Calculated properties

Q: What does PBE0-D3(BJ)/SMD//B3LYP-D4 give for the aqueous cleavage of the Ti-N bond of Ti(OH)3-NHTi(OH)3 (a cluster model of the oxidised surface of a nitride of Ti) by HO2⁻ (keeping its O-O bond) (3 further explicit waters, etchant at 1 mol/L, an alternative to the lowest path found, a path on which the metal first binds the new group) (remark: this method missed its lab check; the metal has fewer neighbors than in many solids, so may react far more easily than its film; the metal may hold too few waters; ωB97M-V's barriers on metals are below measured ones; forms with a further bridge, which can be much lower, were left out)?
A: The overall free-energy barrier ΔG‡ (25 °C, largest climb from the reactants or any earlier minimum) is 23.6 kJ mol⁻¹.

Q: What does optB86b-vdW on r2SCAN geometries give for vanadium diffusing by the vacancy mechanism in pentatitanium trisilicide in P6_3/mcm (substituting for Ti, as a complex with a vacant Ti site) (remark: not checked against measurements; activation energies built on it missed their lab check)?
A: The migration energy along [001] is 3.01 eV, the upper-bound activation energy for migration in three dimensions is 3.57 eV and the highest transition-state energy among the impurity hops, referenced to the ground-state impurity–vacancy complex is 2.25 eV.

Q: What does HSE06 band edges on the r2SCAN+rVV10 line-up give for (0001)-oriented wurtzite Al0.67Sc0.33N between shorted (111)-oriented platinum electrodes (8 cation planes thick, ordered alloy with zigzag chains of the rarer cation, fcc Pt strained to fit the film, abrupt single-domain model, with 1 N removed and 1 O added for each outermost cation at its top interface, polarized away from the top interface) (remark: this method missed its lab check)?
A: The electron SBH at the interface on the tail side of the polarization vector is 2.14 eV, the conduction-band offset from the electrode Fermi level (P toward the interface) is 2.54 eV, the hole Schottky barrier height with polarization pointing away from the interface is 2.16 eV and the hole barrier height for polarization directed toward the interface is 1.76 eV.

Task: estimate the HSE06 on r2SCAN geometries result for an H atom (of a hydroxyl; nearest O at 0.969 and 2.39 Å; its O has In at 2.10 Å (which has 5 O), In at 2.23 Å (6 O)) at interstitial H (charge -1; as a hydroxyl; nearest metals In at 2.5 Å, In at 2.6 Å, In at 2.6 Å, Ga at 2.7 Å and Zn at 3.0 Å) in amorphous mixed oxide of indium, gallium and zinc in the atomic proportions 5:1:3 (remark: such values missed their lab check, which had only other elements; a learned potential made the glass; it may ionize in a larger cell; metals trap two of the electrons, and in HSE06 such forms are almost never as stable as charge +1).
Answer: nuclear quadrupole coupling constant C_Q of ²H 0.293 MHz and ηQ 0.01

Q: What does HSE06 give for S on N's site next to a vacancy of N in wurtzite GaN in P63mc (net spin 0 μB at charge +2 and 1 μB at charge +1) (remark: the pair isn't bound at some charges)?
A: The configuration coordinate displacement ΔQ for the +2/+1 transition is 3.14 amu^½ Å and the max. atomic displacement, +2/+1 is 0.22 Å.

Q: What does r2SCAN on r2SCAN+rVV10 geometries give for a B atom (in BH2; bonded to 2 H, and to 3 Co of the surface) of the adsorbed product of the step BH3 → BH2* + H* on bare Co(0001) (coverage 1.19 per nm²) (remark: the product may have lower forms)?
A: The atoms-in-molecules (AIM) charge on B in the ground state is 0.81 e, the Bader atomic charge q(B) in the core-hole final state, hole charge counted is -0.61 e and the screening electrons gained by the adsorbate with the core hole (Bader count, which overstates charge transfer) is 1.32.

Q: What does transition-state theory on r2SCAN+rVV10 with PBEsol's prefactor give for a single In adatom at a close-packed step on the Rh(100) surface (remark: this method missed its lab check on barriers; the program warned about an electronic state; the slab's magnetism may be an artefact)?
A: The terrace hopping rate per path at 25 °C is 1200 s⁻¹, the terrace hopping rate per path at 100 °C is 93000 s⁻¹, the terrace hopping rate per path at 250 °C is 1.4e+07 s⁻¹ and the terrace hopping rate per path at 400 °C is 2.2e+08 s⁻¹.

Q: What does RPBE on rescaled r2SCAN geometries give for a freestanding 3.15-nm-thick (100)-oriented thin film of OsAl in Pm-3m (21 atomic layers, symmetric Al termination)?
A: The Fermi-level DOS per atom is 0.628 states/(eV atom).

Q: What does G0W0@ωB97X-D3(BJ)//ωB97X-D3(BJ) give for gaseous SiH3(CH2Ph) (name: (benzyl)silane)?
A: The ionization energy of occupied level 13, counted from the highest, degenerate levels grouped is 19.2 eV and the ionization energy of occupied level 14, counted from the highest, degenerate levels grouped is 19.7 eV.

Q: What does LC-ωPBE-D3(BJ)/SMD//B3LYP-D4 give for the aqueous cleavage of the Si-C bond of the corner unit Si(OH)-CH2 of the Si4(CH2)6 cage, H-terminated at its other corners (cluster model of SiC), by OH⁻ (microsolvated by 3 extra waters, 1 mol/L etchant, associative route) (remark: this method missed its lab check)?
A: The overall free-energy barrier ΔG‡ (25 °C, largest climb from the reactants or any earlier minimum) is 144.1 kJ mol⁻¹ and the per-bond log10 TST rate (rate in s⁻¹) for 1 M etchant at T = 25 °C is -12.4.

Task: estimate the HSE06-D3(BJ)//r2SCAN+rVV10 result for the reaction O-AlMe(OiPr)* + O → O-AlMe(OCMe2)* + OH (hydrogen abstraction by a radical; following O-H* + AlMe2(OiPr) → O-AlMe(OiPr)* + CH4; the grafted Al is bonded to one O and one OH of the surface) on hydroxylated α-Al2O3(0001), with 15.3 bridging OH per nm² (1.37 nm² cell) (remark: not checked against measurements; other bonds change too).
Answer: E(separated products) − E(separated reactants) -0.48 eV

Q: What does r²SCAN give for cerium on the indium site in InAl3P4 in P-43m (alloy with an ordered atomic arrangement)?
A: The number of unpaired electrons (q = +1) is 0.0, the number of unpaired electrons (q = 0) is 1 and the Ce local moment for q = 0 (PAW sphere) is 0.94 μ_B.